Simulation summary

Within PBEsol+DMFT, NiIn₂ (space group Fm3̄m, cubic) is found to have a largest long-lived d-shell local moment in the paramagnetic state of 0.040 Bohr magnetons, a maximum short-time (τ = 0) d-shell moment of 0.944 Bohr magnetons and a quasiparticle mass enhancement of 1.149.
Zr₃Rh₂NiGa₃ (space group P6̄2m, hexagonal) was studied in PBEsol+DMFT, where its largest long-lived d-shell local moment in the paramagnetic state equals 0.045 Bohr magnetons, its maximum short-time (τ = 0) d-shell moment equals 1.232 Bohr magnetons and its quasiparticle mass enhancement equals 1.051.
CoMnO₃ (space group R3, rhombohedral) (in the CoNbO₃ lattice) was studied in PBEsol+DMFT, where its largest long-lived d-shell local moment in the paramagnetic state equals 3.047 Bohr magnetons and its maximum short-time (τ = 0) d-shell moment equals 3.214 Bohr magnetons.
Within PBEsol+DMFT, ScCo₂Zr (space group Fm3̄m, cubic) is found to have a largest long-lived d-shell local moment in the paramagnetic state of 0.356 Bohr magnetons, a maximum short-time (τ = 0) d-shell moment of 1.451 Bohr magnetons and a quasiparticle mass enhancement of 1.601.
Within PBEsol+DMFT, HfNi2P2 (space group I4/mmm) is found to have a largest long-lived d-shell local moment in the paramagnetic state of 0.000 Bohr magnetons, a maximum short-time (τ = 0) d-shell moment of 0.949 Bohr magnetons and a quasiparticle mass enhancement of 1.072.
Within PBEsol+DMFT, NbFeIrNi (space group P2/m, monoclinic) is found to have a largest long-lived d-shell local moment in the paramagnetic state of 1.194 Bohr magnetons, a maximum short-time (τ = 0) d-shell moment of 2.079 Bohr magnetons and a quasiparticle mass enhancement of 2.297.
Within PBEsol+DMFT, V₂MoN₃ (space group R32, rhombohedral) is found to have a largest long-lived d-shell local moment in the paramagnetic state of 0.103 Bohr magnetons, a maximum short-time (τ = 0) d-shell moment of 1.678 Bohr magnetons and a quasiparticle mass enhancement of 1.200.
FeCu₄S₄ (space group I4̄2m, tetragonal) (uniaxial strain ∥ [001]: +3%) was studied in PBEsol+DMFT, where its largest long-lived d-shell local moment in the paramagnetic state equals 2.821 Bohr magnetons and its maximum short-time (τ = 0) d-shell moment equals 3.022 Bohr magnetons.
HP-LaPdSn (uniaxial strain ∥ [112̄0]: +1.5%) was studied in PBEsol+DMFT, where its largest long-lived d-shell local moment in the paramagnetic state equals 0.016 Bohr magnetons, its maximum short-time (τ = 0) d-shell moment equals 0.740 Bohr magnetons and its quasiparticle mass enhancement equals 1.006.
Nb₂CuCS₂ (space group P3m1, trigonal) (pressurized to 5 GPa) was studied in PBEsol+DMFT, where its largest long-lived d-shell local moment in the paramagnetic state equals 0.073 Bohr magnetons, its maximum short-time (τ = 0) d-shell moment equals 1.674 Bohr magnetons and its quasiparticle mass enhancement equals 1.063.
Y₂Rh (space group Fm3̄m, cubic) was studied in PBEsol+DMFT, where its largest long-lived d-shell local moment in the paramagnetic state equals 0.000 Bohr magnetons, its maximum short-time (τ = 0) d-shell moment equals 1.178 Bohr magnetons and its quasiparticle mass enhancement equals 1.006.
Within PBEsol+DMFT, CsNiH (space group Cmcm, orthorhombic) is found to have a largest long-lived d-shell local moment in the paramagnetic state of 0.092 Bohr magnetons, a maximum short-time (τ = 0) d-shell moment of 0.858 Bohr magnetons and a quasiparticle mass enhancement of 1.380.